When a spinel CuZr2S4(3 1 1) slab is calculated with r²SCAN, the surface energy is 0.8 J/m².

We ran r²SCAN+rVV10 on a MnWSb7(BF4)7F36(1 1 0) slab (space group Cmm2, No. 35) and found that its surface energy is 0.1 J/m².